DFT results

Hf₄TiC₂N₃ [No. 71] was studied in r²SCAN, where its average DOS within approximately ±0.4 eV of the Fermi level equals 0.307 states/eV per atom.
Cu substituting for Ni (Cu_Ni) in ZrFeNi₄ [No. 216] (site fraction 1/16) was studied in HSE, where its average DOS within approximately ±0.4 eV of the Fermi level equals 0.484 states/eV per atom, its spin polarization near E_F equals -25.21 %, its total spin magnetic moment of the cell equals 18.05 μB and its highest spin moment of any atom equals 3.369 μB.
Within GGA-PBEsol, LaSc5Al4 [P4/mmm] is found to have an average DOS within approximately ±0.4 eV of the Fermi level of 0.673 states/eV per atom.
Within TM, Nb substituting for Sn (Nb_Sn) in CoSn₂ [No. 140] (site fraction 1/16) is found to have an average DOS within approximately ±0.4 eV of the Fermi level of 0.570 states/eV per atom.
VSn₂Se₆ [No. 162] was studied in r²SCAN+D3(BJ), where its formation energy per atom equals -0.49 eV atom⁻¹.
Pd substituting for Si (Pd_Si) in tetragonal SiS₂ [No. 122] (site fraction 1/8) was studied in r²SCAN+SOC, where its total spin magnetic moment of the cell equals 1.991 μB, its highest spin moment of any atom equals 0.599 μB and its largest magnitude of the atomic orbital moment μ_L equals 0.021 μB.
Sn₅BiSe₆ [No. 12] was studied in HSE, where its average DOS within approximately ±0.4 eV of the Fermi level equals 0.254 states/eV per atom.
Within r²SCAN+D3(BJ), the (10-10) surface of 2H-CuAlO2 [P63/mmc] (12.3 Å film) is found to have a γ_surf of 1.43 J m-2.
Ga substituting for Zn (Ga_Zn) in kesterite Cu₂ZnGeTe₄ (site fraction 1/4) was studied in r²SCAN, where its a equals 6.054 Å, its c equals 12.00 Å, its average distance from the dopant site to its 4 nearest neighbors equals 2.661 Å and its relative change in volume per atom equals 1.069 %.
CaY₄Rh₅ [No. 123] was studied in MS-B86bl (remark: doubtful: it includes the strain energy of another functional's geometry), where its formation energy per atom equals -0.70 eV atom⁻¹.
Within GGA-PBEsol, Al substituting for Ti (Al_Ti) in a sheet of ZrTi₃Se₈ (site fraction 1/9) is found to have a WF of 5.57 eV.
Within GGA-PBEsol, the (110) surface of TiWB₂ [No. 38] (film thickness 4.4 Å) is found to have an average DOS within approximately ±0.2 eV of the Fermi level of 0.674 states/eV per atom.
BiSb₃Se₂Te₄ [No. 6] was studied in BLYP+D3 (remark: doubtful: the gap is so narrow that the bands may be crossed or inverted), where its computed band gap E_g equals 0.14 eV.
Within GGA-PBEsol, a neutral Ni-on-Fe antisite (Ni_Fe) in Hf₃Fe₂Ni [No. 123] (cell size N_atoms = 24) is found to have an average DOS within approximately ±0.4 eV of the Fermi level of 0.812 states/eV per atom.
B substituting for C (B_C) (site 3 of 3) in Hf₃Zr₂C₃N₂ [No. 8] (site fraction 1/9) was studied in SOGGA, where its average DOS within approximately ±0.4 eV of the Fermi level equals 0.216 states/eV per atom.
Within GGA-PBEsol, Cl substituting for O (Cl_O) in a sheet of TeO₃ (site fraction 1/24) (remark: doubtful) is found to have a WF of 6.54 eV.
The (101̄0) surface of Sc₆MnAs₂ [No. 189] (film thickness 12.5 Å) was studied in r²SCAN+rVV10, where its WF equals 3.09 eV.
Within r²SCAN+SOC, the (010) surface of La₅IrGa₂ [No. 55] (film thickness 12.1 Å) (remark: doubtful: it includes the strain energy of another functional's geometry) is found to have a γ_surf of 0.84 J m-2.
Within GGA-PBEsol, Br substituting for S (Br_S) (site 1 of 3) in a sheet of Hf₂Pt₂S₃Se₅ (site fraction 1/9) is found to have a WF of 5.08 eV.
Within MACE-MPA-0 (machine-learned potential), HfZrIr₄Zn₂ [No. 119] is found to have a compression modulus of 208 GPa.
Within EAM (force field), the (112̄0) surface of Co₃AgCu₃ [No. 160] (film thickness 5.1 Å) is found to have a γ_surf of 1.68 J m-2.
Within HISS, the (001) surface of CaPtH₄ [No. 71] (film thickness 10.2 Å) is found to have a computed band gap E_g of 2.86 eV.
MnFe₃ [No. 194] was studied in PBEsol+DMFT, where its maximum PM-phase persistent d-shell moment equals 3.260 μB and its largest equal-time local magnetic moment of any d shell equals 3.510 μB.
Within SevenNet-0 (machine-learned potential), a neutral vacant Al site (Va_Al) (site 2 of 2) in Ga₆Al₂NP₇ [No. 8] (48-atom simulation cell, with respect to the elemental phases) is found to have a defect formation energy of 3.36 eV.